DFT results

Formula & Symmetry & Case & Theory & Remark & Result \\
\hline
monoclinic HfO$_2$ & P2$_1$/c, monoclinic & (H$_{\mathrm{i}}$–H$_{\mathrm{i}}$) defect complex, spin magnetic moments of 1 and 0 μB in charge states -1 and -2, respectively, metastable in charge state -1 & HISS + one-dimensional multiphonon theory with HSE06 coupling & one charge is never the lowest (negative U); it has rearranged away from the named sites; the pair isn't bound at some charges; the host also self-traps holes; from an extrapolated curve; other routes probably dominate; depends on where the coupling is taken; such values missed their lab check badly, and real capture can be far faster & direct multiphonon capture cross-section at 300 K (hole capture at charge -2) 1.5e-18 cm² \\
4H-SiC & P63mc & interstitial W, net spin 0 μB at charge +2 and 1 μB at charge +1 & HSE06 + one-dimensional multiphonon theory & depends on where the coupling is taken; such values missed their lab check badly, and real capture can be far faster & direct multiphonon capture cross-section at 300 K (hole capture at charge +1) 2e-21 cm²; direct multiphonon capture cross-section at 150 K (hole capture at charge +1) 2.4e-22 cm²; direct multiphonon capture cross-section at 450 K (hole capture at charge +1) 7.2e-21 cm²; direct multiphonon capture coefficient at 300 K (hole capture at charge +1) 1.9e-14 cm³/s; activation energy of the capture cross-section near 300 K (hole capture at charge +1) 0.08 eV \\
InGaZnO4 & P2/m & Ir on Ga's site, with its cations ordered, net spin 1 μB at charge +1 and 2 μB at charge 0 & DD-r²SCAN + one-dimensional multiphonon theory with HSE06 coupling & a lower electronic state was found; other routes probably dominate; depends on where the coupling is taken; such values missed their lab check badly, and real capture can be far faster & direct multiphonon capture cross-section at 300 K (hole capture at charge 0) 1.4e-21 cm² \\
α-Al$_2$O$_3$ & - & Sb$_{\mathrm{Al}}$ defect, spin magnetic moments of 1 and 0 μB in charge states -3 and -4, respectively, metastable in charge state -4 & HISS + one-dimensional multiphonon theory with HSE06 coupling & one charge is never the lowest (negative U); an unsure charge correction; the repulsion is overstated; depends on where the coupling is taken; such values missed their lab check badly, and real capture can be far faster & direct multiphonon capture cross-section at 300 K (electron capture at charge -3) 2.7e-24 cm² \\
wurtzite GaN & - & N$_{\mathrm{Ga}}$ defect, spin magnetic moments of 0 and 1 μB in charge states 0 and -1, respectively, metastable in charge state 0 & HSE06 + one-dimensional multiphonon theory & other routes probably dominate; depends on where the coupling is taken; such values missed their lab check badly, and real capture can be far faster & direct multiphonon capture cross-section at 300 K (hole capture at charge -1) 2e-20 cm²; direct multiphonon capture cross-section at 150 K (hole capture at charge -1) 1.1e-20 cm²; direct multiphonon capture cross-section at 450 K (hole capture at charge -1) 5.8e-20 cm²; direct multiphonon capture coefficient at 300 K (hole capture at charge -1) 2e-13 cm³/s; activation energy of the capture cross-section near 300 K (hole capture at charge -1) 0.05 eV \\
β-Si$_3$N$_4$ & - & As$_{\mathrm{N}}$ defect, at the N site with 3 Si neighbors (average distance 1.73 Å), spin moment 0 μB in the +2 charge state and 1 μB in the +1 charge state & r²SCAN + one-dimensional multiphonon theory with HSE06 coupling & one charge is never the lowest (negative U); from an extrapolated curve; other routes probably dominate; depends on where the coupling is taken; such values missed their lab check badly, and real capture can be far faster & direct multiphonon capture cross-section at 300 K (electron capture at charge +2) 6.9e-21 cm² \\
diamond cubic Si & Fd$\bar{3}$m, cubic & Au$_{\mathrm{Si}}$ defect, spin-polarized, total moment 1 μB at charge state 0 and 0 μB at charge state -1 & DD-r²SCAN + one-dimensional multiphonon theory with HSE06 coupling & the spin is unsure; the carrier changes its orbital on the way; from an extrapolated curve; such values missed their lab check badly, and real capture can be far faster & direct multiphonon capture cross-section at 300 K (electron capture at charge 0) 1.5e-21 cm² \\
monoclinic Ga$_2$O$_3$ & - & N$_{\mathrm{i}}$ defect, spin magnetic moments of 0 and 1 μB in charge states +3 and +2, respectively, metastable in charge state +3 & DD-r²SCAN + one-dimensional multiphonon theory with HSE06 coupling & the same atoms are lower as another defect; the host also self-traps holes; the repulsion is overstated; such values missed their lab check badly, and real capture can be far faster & direct multiphonon capture cross-section at 300 K (hole capture at charge +2) 2.4e-24 cm² \\